Calculated properties

C22H24S2 [P-1]
functional: r2SCAN+rVV10
carbon 2p occupation number per atom: 3.1
hydrogen 1s occupation number per atom: 0.7
occupied H 1s band centre relative to the VBM: -5.69 eV
sulfur 3p occupation number per atom: 4.0
occupied S 3p band centre relative to the VBM: -4.08 eV